Simulation summary

| compound | space group | system | theory | remark | electronic density of states near the Fermi level (within about 0.2 eV) [states/eV per atom] | near-E_F spin polarization [%] | largest local spin magnetic moment μ_spin [Bohr magnetons] |
|---|---|---|---|---|---|---|---|
| CrMn2C | No. 63 | (110) slab, 5.1-Å-thick slab | DFT-PBEsol | doubtful | 0.826 | 1.77 | 3.106 |
| MnTe2 | Pa-3 | (001) surface, 6.3 Å film | BLYP | - | 0.469 | -27.58 | 3.407 |